Simulation summary

α-cristobalite SiO2(101) with single silanols (one OH per surface Si) at 4.9 per nm², reaction Sn-O-H* + Hf(NMe2)4 → Sn-O-Hf(NMe2)3* + HNMe2 (next cycle's ligand exchange; following O-H* + SnCl4 → O-SnCl3* + HCl and then O-SnCl3* + H2O → O-SnCl2(OH)* + HCl and then O-SnCl2(OH)* + H2O → O-SnCl(OH)2* + HCl and then O-SnCl(OH)2* + H2O → O-Sn(OH)3* + HCl; the grafted Sn is bonded to one O and one OH of the surface), 1.63 nm² slab cell | transition-state theory on RPBE//r²SCAN+rVV10 (remark: r2SCAN+rVV10 missed its lab check on barriers; a lower path may exist; other bonds change too; the products lie above the transition state) | log10 k_ads→TS (k in s⁻¹) at 100 °C: 11.2 | log10 k_ads→TS (k in s⁻¹) at 200 °C: 11.6 | log10 k_ads→TS (k in s⁻¹) at 300 °C: 11.8 | log10 k_ads→TS (k in s⁻¹) at 400 °C: 11.9
β-Si3N4(0001) surface with 6.0 NH2/nm² and 6.0 NH/nm², reaction Hf-N-H* + Ti(NMe2)4 → Hf-N-Ti(NMe2)3* + HNMe2 (next cycle's ligand exchange; following N-H* + HfCl4 → N-HfCl3* + HCl and then N-HfCl3* + NH3 → N-HfCl2(NH2)* + HCl and then N-HfCl2(NH2)* + NH3 → N-HfCl(NH2)2* + HCl and then N-HfCl(NH2)2* + NH3 → N-Hf(NH2)3* + HCl; the grafted Hf is bonded to one N and two NH2 of the surface), 1.50 nm² slab cell | transition-state theory on HSE06-D3(BJ)//r²SCAN+rVV10 (remark: r2SCAN+rVV10 missed its lab check on barriers) | log10 k_ads→TS (k in s⁻¹) at 100 °C: 3.4 | log10 k_ads→TS (k in s⁻¹) at 200 °C: 5.2 | log10 k_ads→TS (k in s⁻¹) at 300 °C: 6.3 | log10 k_ads→TS (k in s⁻¹) at 400 °C: 7.1